Task: estimate the r2SCAN+rVV10 result for a surface Mo atom (bonded to 10 Mo, and to 2 C and Ru of the adsorbate; 0.1 Å below the adsorbate-free surface's top heavy atom) beside the adsorbed product of the step Ru(dmbd)(CO)3 → Ru(dmbd)(CO)2* + CO* (dmbd = 2,3-dimethylbutadiene) on bare (110)-oriented molybdenum surface (θ = 0.89 nm⁻²) (remark: the product may have lower forms).
Answer: shortest bond length Mo-Mo 2.62 Å, longest bond length Mo-Mo 3.20 Å, shortest bond length Mo-C (to the adsorbate) 2.17 Å, longest bond length Mo-C (to the adsorbate) 2.18 Å and bond length Mo-Ru (to the adsorbate) 2.71 Å